Computed values

Formula  Space group  System  Theory  Remark  E_surf [J m-2]
C49 TiSi2 (100) surface  -  7.1 Å slab  SevenNet-0 (machine-learned potential)  -  1.52
ordered Zr0.5Ti0.5Ge (11-20) surface  R-3m  7.6 Å slab  DFT-PBE  -  1.73
elpasolite ScKCs2Cl6 (110) surface  -  11.7 Å slab  DFT (LDA)  doubtful: it includes the strain energy of another functional's geometry  0.23
rock-salt PbSe (001) surface  -  15.4 Å slab  DFT-r2SCAN  -  0.24
delta-HfN (001) surface  -  6.8 Å slab  DFT-PBE  -  1.45
CuCdGe (010) surface  Ima2  9.5 Å slab  DFT-PBE  doubtful: it includes the strain energy of another functional's geometry  0.80
monoclinic GaInO3 (001) surface  C2/m  11.8 Å slab  DFT-PBE  doubtful: it includes the strain energy of another functional's geometry  1.33
NiAs-type CrSb  P63/mmc  (11-20) surface, 8.0 Å film  PET-OMat-S (machine-learned potential)  -  1.00
AgCuAl2  P-6m2  (11-20) surface, 8.5 Å film  EAM (force field)  -  1.25
rock-salt TiN (110) surface  -  7.4 Å slab  PW91  doubtful: it includes the strain energy of another functional's geometry  2.90
cubic ZrN (110) surface  -  8.1 Å slab  DFT (LDA)  doubtful: it includes the strain energy of another functional's geometry  3.25
Pb6S5Se (10-10) surface  P-3m1  3.6 Å slab  MACE-MPA-0 (machine-learned potential)  -  0.34